Calculated properties

HSE06 ΔSCF run on HfO2/SiO2 on Si(001), O atom (bonded to 2 Si at 1.61 Å with an angle of 134°; 2.6 Å from the defect's centre; 1.3 Å into the amorphous SiO2 from the Si/SiO2 interface at the channel's upper face) at interstitial O (charge 0; 0.8 Å into the Si from the Si/SiO2 interface at the channel's upper face) in a stack (remark: atoms' shifts narrowly missed their lab check; one small model of the interface) finished: core-level O 1s binding-energy shift (relative to the same atom without the defect) = 0.17 eV
DFT-HSE06 run on V_O near the SiO2/4H-SiC(1-100) interface, 4.4 Å from interface 1 in a-SiO2, coordinated by 2 Si (remark: one site in one model; a metastable level; this method missed its lab check) finished: transition level above valence band of amorphous SiO2 (+1/0) = 2.30 eV, transition level below conduction band of amorphous SiO2 (+1/0) = 5.17 eV
rev-vdW-DF2 run on Co(CO)4* → Co(CO)3* + CO* over CoAl(110) terminated by Al and Co, H precoverage 4.4 nm⁻², surface cell area 0.91 nm² (remark: this method missed its lab check on clean surfaces' barriers; it may split as it lands) finished: activation barrier from the adsorbed reactant = 0.05 eV
r2SCAN+rVV10 run on initially clean (100) surface of VN after 1.5 N per nm² have each been replaced by 3 Cl, reaction N(surface) + 3 HCl(g) → 3 Cl(surface) + NH3(g), 0.67 nm² surface cell (remark: not checked against measurements; its electronic state is in doubt) finished: mean reaction energy (from zero up to this coverage) = -2.95 eV
DFT-HSE06 run on alpha-Al2O3 (R-3c), Zr on Al's site next to interstitial H, charge +1, spin 1/2, about C1 symmetry, nucleus: Al with 6 O at 1.88 to 1.94 Å and 1 H at 1.95 Å, 1.95 Å from the atom with the most spin (remark: this charge is never the stable one; the isotropic part lacks core polarization) finished: principal ²⁷Al hyperfine value (smallest in size) = -12.8 MHz, principal ²⁷Al hyperfine value (middle in size) = -14.8 MHz, principal ²⁷Al hyperfine value (largest in size) = -15.0 MHz
B2GP-PLYP-D3(BJ)//ωB97X-D3(BJ) run on the gas-phase dissociative electron attachment e⁻ + AsH2(NiPr2) → AsH(NiPr2)⁻ + H (remark: not checked against measurements) finished: thermochemical threshold energy at 0 K = 1.88 eV
HSE06 on r2SCAN geometries run on SiC (polytype 3C, space group F-43m, dopant Mn, C-site dopant occupancy 3.12%, concentration 1.5×10²¹ cm⁻³), supercell with periodic neutral dopants, lattice constants from r2SCAN for the undoped host, m site, no spin-orbit (remark: not checked against measurements; another form is close in energy, and other methods may prefer it) finished: mean energy of the lowest minority-spin Mn d level in the conduction band (above the valence band edge) = 3.99 eV, bottom of the lowest minority-spin Mn d level in the conduction band (above the valence band edge) = 3.85 eV, top of the lowest minority-spin Mn d level in the conduction band (above the valence band edge) = 4.14 eV, filling of the lowest minority-spin Mn d level in the conduction band = 0.0 %, share on Mn of the lowest minority-spin Mn d level in the conduction band = 45 %
r2SCAN+rVV10//rev-vdW-DF2 run on reaction Al(C2H5)(EtCp)* → Al(C2H5)* + (EtCp)* on Al-terminated Ni2Al3(10-11) (remark: the same calculation in rev-vdW-DF2 missed its lab check; an adsorbate's ring lies on the surface, and has nearly left its metal; the saddle has no imaginary mode on a rigid slab; the barrier may be too low, as DFT didn't follow the whole path) finished: activation barrier from the adsorbed reactant = 0.05 eV
r2SCAN on r2SCAN+rVV10 geometries run on OH- and H-passivated Si(100)-2×1 (one of each per dimer, OH lining one side of the row and H the other), surface Si atom (bonded to 3 Si, and to Si of the adsorbate; 1.5 Å below the adsorbate-free surface's top heavy atom) beside reacted SiH2 (turned into H3OSi (with OH from the slab, on Si)), areal coverage of 0.85 per square nanometer (remark: the surface is metastable, as it has a lower form; other products may be lower) finished: Bader charge of Si (ground state) = -0.21 e, Bader charge of Si (with the core hole, counting its charge) = -1.52 e
r2SCAN on HSE06 geometries run on h-BN, silicon-oxygen pair (Si_B–O_N), at the measured lattice, charge +1, spin 1/2, about Cs symmetry, nucleus: B with 2 N at 1.40 to 1.43 Å and 1 O at 1.47 Å, 2.68 Å from the atom with the most spin, mean of 2 alike (remark: in a test radical the isotropic part was over 25% off the all-electron value) finished: isotropic ¹¹B hyperfine coupling a = -1.18 MHz, axial ¹¹B hyperfine coupling b (A∥ = a + 2b) = 0.81 MHz
DFT-r2SCAN run on amorphous In-Ga-Zn oxide (In:Ga:Zn = 1:4:1), O atom (bonded to 2 Ga and 2 Zn at 1.87 to 2.33 Å), defect-free, quenched sample 3 (remark: such values missed their lab check; a learned potential made the glass) finished: quadrupole coupling C_Q of ¹⁷O = 4.77 MHz, field-gradient asymmetry η = 0.09
r2SCAN+rVV10 run on rock salt Al0.75Sc0.25N with C on 2.08% of the anion sites and O on 2.08% of the anion sites, 0 GPa, Al36Sc12CN46O quasirandom supercell, single configuration finished: volume per cation site = 18.19 Å³
r2SCAN+rVV10 run on amorphous phase of As2Se3, reaction As-Se + H2 → As-H + H-Se of one molecule with one As-Se bond, at a representative 2.45 Å As–Se bond, attacked As coordinated by 3 Se, leaving Se by 2 As, As–Se–As angle 85°, before adsorption of the molecule (remark: a learned potential made the glass) finished: Bader charge of the attacked As = 0.57 e, Bader charge of the leaving Se = -0.35 e
rev-vdW-DF2 run on bare Ti(0001), ordered monolayer of the phosphonic acid C12H27O3P (R-PO(OH)2 → RPO3H* + ½ H2, R = dodecyl), 4.49 molecules per nm², 1 per cell (remark: this kind of calculation missed its lab check; r2SCAN+rVV10's magnetism here may be an artefact; such changes were mostly too negative; without spin, though the layer may be magnetic) finished: change in work function on coating = -2.15 eV
r2SCAN+rVV10 run on polar o-phase (Pca21) Hf0.5Zr0.5O2 (111) layer between two grounded Rh (111) contacts, 6 cation planes thick, ordered alloy, fcc Rh strained to fit the film, abrupt single-domain model, polarization counted from cubic fluorite, with 1/2 O removed for each outermost cation at its top interface, polarized toward the top interface, planes counted from the interface that the polarization points away from (remark: not checked against measurements) finished: density of states at the Fermi level in cation plane 1 = 0.046 per eV per cation, density of states at the Fermi level in cation plane 2 = 0.0028 per eV per cation, density of states at the Fermi level in cation plane 3 = 0.00013 per eV per cation, density of states at the Fermi level in cation plane 4 = 0.00024 per eV per cation, density of states at the Fermi level in cation plane 5 = 0.0047 per eV per cation, density of states at the Fermi level in cation plane 6 = 0.097 per eV per cation
G0W0@ωB97X-D3(BJ)//ωB97X-D3(BJ) run on gaseous InF2, name: indium difluoride (remark: not checked against measurements) finished: binding energy of occupied level 7 (counted from the highest, with levels of like energy grouped) = 25.9 eV, binding energy of occupied level 8 (counted from the highest, with levels of like energy grouped) = 26.3 eV, binding energy of occupied level 9 (counted from the highest, with levels of like energy grouped) = 34.7 eV
HISS run on an N dangling bond (backed by three Ga) with added Cl near the interface of Si3N4 on the polar faces of Al0.25Ga0.75N, 1.0 Å into the Al0.25Ga0.75N from interface 2, the N face, (000-1), of Al0.25Ga0.75N against Si3N4 (remark: one site in one model; shallow levels aren't counted; a lower structure may be missing; the passivant also bonds to other atoms; the passivant doesn't stay bonded at the defect; the defect moves or rebonds away from this site) finished: stable charge with the Fermi level at the VBM of Al0.25Ga0.75N = 2 e, stable charge with the Fermi level at the CBM of Al0.25Ga0.75N = -2 e
HISS run on In on Si's site near the interface of amorphous SiO2 on amorphous InGaZnO4, 2.1 Å into the amorphous SiO2 from interface 1, at a site bonded to 4 O (remark: one site in one model; a metastable level in HSE06; includes a wider rearrangement of the stack; involves a charge at which the stack's own anions bond to each other; not converged with the cell's size; its depth differs with its charge; the same calculation in HSE06 missed its lab check) finished: transition level above valence band of amorphous InGaZnO4 (+1/0) = 1.69 eV
DFT-r2SCAN run on Pca2₁ Hf0.5Zr0.5O2 with Sc on 12.5% and W on 6.25% of the cation sites, stress-free, single Hf13Zr13Sc4W2O64 special quasirandom structure, collective polarization reversal through the Pbcm intermediate with oxygen crossing the cation planes (remark: the same calculation in r2SCAN+rVV10 missed its lab check; real films switch at far lower fields) finished: intrinsic coercive field from the path's steepest slope (forward) = 17.7 MV/cm, intrinsic coercive field from the path's steepest slope (backward) = 17.4 MV/cm
ωB97X-D3(BJ) run on reactant adduct in the vapor-phase ligand-exchange step PtHF5 + AlH3 → PtH2F4 + AlH2F, multiplicity = 3 finished: F-Al distance (additional bond between the two reactants) = 1.95 Å, F-Al Mayer bond order (additional bond between the two reactants) = 0.44, total Hirshfeld charge on the first reactant's atoms = -0.12 e, net spin population on the first reactant's atoms = 1.03
LAK on r2SCAN geometries run on amorphous In-Ga-Zn-O (In:Ga:Zn = 1:3:6), O atom (bonded to 2 Ga and 1 Zn; 2.46 Å from the defect) at an O vacancy holding two H (charge 0; as two H on metals; the missing O was bonded to 1 Ga and 3 Zn; nearest metals Ga at 1.6 Å, Zn at 2.1 Å, Zn at 2.2 Å, Zn at 2.7 Å and Zn at 3.4 Å) (remark: such values missed their lab check; a learned potential made the glass) finished: quadrupole coupling C_Q of ¹⁷O = 4.41 MHz
RPBE at r2SCAN's lattice run on sinoite (N2OSi2), carbon-aluminum pair (C_N–Al_Si), charge state 0, C1 symmetry finished: mean distance from C to 2 Si neighbours (for the defect's C) = 1.818 Å
RPBE-D3//r2SCAN+rVV10 run on H2O2 on the GaN(0001) surface with 3/4 ML OH and 1/4 ML H2O on the top Ga atoms, coverage 0.95 per nm², reacted: split into O2H (on Ga) and H (on O), 1 O-H bond opened (remark: not checked against measurements; the slab has an unscreened polarization field; the surface is metastable, as it has a lower form; other products may be lower) finished: reactive adsorption energy from the gas (negative if exothermic) = -0.63 eV
r2SCAN + T-matrix run on wurtzite BeO (P63mc), interstitial F, charge -1 (remark: not checked against measurements; the defect's scattering is probably a little low; a charged defect's resonance can depend on the cell's size) finished: lowest resonant phonon-scattering frequency (sharp or broad, from the scattering phase shifts) = 6.9 THz
rev-vdW-DF2//r2SCAN+rVV10 run on clean (110) surface of GaSb, etch step (*Sb)2(*SbF)GaF → the surface without it + GaF(g) (GaF leaving; once the site has reacted with 1 F2), 1.58 nm² surface cell (remark: not checked against measurements; it's only for a move to another site; the saddle may be that of another motion) finished: activation barrier = 1.26 eV, reverse barrier (from the adsorbed products) = 0.73 eV, overall barrier (largest rise from any state to a later one, desorption included) = 1.26 eV
RPBE ΔSCF on r2SCAN+rVV10 geometries run on bare Pt(111), F atom (bonded to Pt of the surface; one of 2 alike) of reacted NF3 (split into FN (on Pt) and 2 × F (on Pt)), coverage 0.94 per nm² (remark: its lab check passed, but had no case like this; other products may be lower) finished: core-level F 1s binding energy (from the Fermi level, calibrated to one measured line) = 681.44 eV
r2SCAN ΔSCF on r2SCAN+rVV10 geometries run on bare bixbyite In2O3(111), surface In atom (bonded to 4 O, and to F of the adsorbate; 1.0 Å below the adsorbate-free surface's top heavy atom) beside reacted F2 (split into 2 × F (on In)), coverage 0.56 per nm² (remark: its lab check passed, but had no case like this; its calibration, in a metal, may not carry over; other products may be lower) finished: core-level In 3d5/2 binding energy (from the vacuum level of the adsorbate-free surface, calibrated to one measured line) = 450.23 eV
r2SCAN+rVV10//rev-vdW-DF2 run on N2H4 adsorbed on the (0001) face of ruthenium after preadsorption of 1.9 C5H4CH3 groups per nm², surface cell area 1.59 nm² (remark: the same calculation in rev-vdW-DF2 missed its lab check on clean surfaces) finished: adsorption energy (negative if bound) = -1.24 eV
harmonic transition-state theory on rev-vdW-DF2 run on the reaction SiH3N(CH3)2* → N(CH3)2* + SiH3* on Si-terminated Mo3Si(110) precovered with 16.3 O per nm², 1.35 nm² cell (remark: this method missed its lab check on clean surfaces' barriers; the surface itself rearranges; the layer rearranges into a lower form than its reference; it may split as it lands; the barrier may be too high, as the path starts above the reactants' lowest state; counts from the reactant's rearranged layer; the top may be too high, as its layer is in a higher form than the reactant's; the search may have missed a lower arrangement of the layer; may include a further rebuilding of the surface; may be too fast, as any rise to the separated fragments isn't counted) finished: log10 of the forward rate constant in s⁻¹ (200 °C) = -12.7, log10 of the forward rate constant in s⁻¹ (300 °C) = -8.3, log10 of the forward rate constant in s⁻¹ (400 °C) = -5.2
PBEsol on r2SCAN geometries run on hexagonal Ta2AlC (tantalum aluminum carbide) (P6_3/mmc, #194), niobium dopant on a tantalum site (Nb_Ta) (remark: not checked against measurements) finished: solution energy (against bulk Nb and bulk Ta) = -0.03 eV
ωB97M-V/SMD//B3LYP-D4 run on aqueous cleavage of the Si-Si bond of SiF2-Si on an edge of a ten-atom cage cut from silicon and capped with H, as on a (100) face (a cluster model of silicon) by acid hydrolysis with H3O⁺, plus 3 explicit H2O, etchant conc. 1 M, proceeding associatively (remark: this method missed its lab check; rough, as its top isn't a saddle; probably too high, as the hydronium must stay beside the bond) finished: gas-phase electronic part of the Gibbs energy barrier at 25 °C = 257.3 kJ/mol, continuum solvation part of the Gibbs energy barrier at 25 °C = -198.4 kJ/mol, zero-point part of the Gibbs energy barrier at 25 °C = 12.3 kJ/mol, thermal enthalpy part of the Gibbs energy barrier at 25 °C = -5.5 kJ/mol, entropic (-TΔS) part of the Gibbs energy barrier at 25 °C = 65.9 kJ/mol
r2SCAN+rVV10 run on O vacancy near the amorphous Y2O3/amorphous SiO2 interface, 1.3 Å into the amorphous Y2O3 from interface 1, total charge 0, reaction: among the atoms of the O vacancy + H2, a step that breaks Y-O, Y-H, Y-O and Y-H and forms Y-H, Y-O, Y-H and Y-H (remark: one path at one site in one model; a more direct path may be much lower; an end point may not be fully relaxed; more than one step, with one saddle converged; not checked against measurements) finished: forward barrier = 1.37 eV